Q: What does GGA-PBEsol give for a (11-20) slab of PtRh2Ir (R-3m, #166) (6.8-Å-thick slab)?
A: The work function is 4.87 eV.

Task: estimate the HSE result for a (110) slab of AlRh8 (I4/mmm, #139) (22.7-Å-thick slab).
Answer: work function 4.93 eV

Task: estimate the r²SCAN+rVV10 result for a (110) slab of GaZnPdRu (F-43m, #216) (4.2-Å-thick slab).
Answer: work function 4.75 eV

Task: estimate the r²SCAN+SOC result for a (110) slab of CuTa (P4/nmm, #129) (7.9-Å-thick slab).
Answer: work function 4.42 eV

Q: What does HSE give for the (10-10) surface of EuCdSn (P63mc) (16.9 Å film) (remark: doubtful)?
A: The work function is 4.47 eV.

Task: estimate the vdW-DF-C09 result for a (001) slab of RhTi2 (I4/mmm, #139) (9.7-Å-thick slab).
Answer: work function 3.37 eV

Q: What does HSE give for a (110) slab of InMgBa4 (P4/mmm, #123) (6.0-Å-thick slab)?
A: The work function is 2.40 eV.

Task: estimate the HSE result for a (110) slab of Ni2Co2Fe (I4mm, #107) (3.5-Å-thick slab) (remark: doubtful).
Answer: work function 4.29 eV

Q: What does DFT-LDA give for a (100) slab of Nb2ZrN (P4/nmm, #129) (6.6-Å-thick slab)?
A: The work function is 3.76 eV.

Q: What does r²SCAN give for a (110) surface slab of Al2Ni2PtRu (~8 Å thick, outermost Al replaced by Cu) (remark: doubtful: the cell isn't fully relaxed)?
A: The work function is 4.95 eV.

Task: estimate the GGA-PBEsol result for a (10-10) film of Zr6Ga2Al (about 13 Å thick (on the ordered crystal's own axes), with Si for the outermost Ga).
Answer: work function 3.67 eV

Q: What does GGA-PBEsol give for the (111) surface of Ni6BSn2 (Fm-3m) (13.0 Å film)?
A: The work function is 4.83 eV.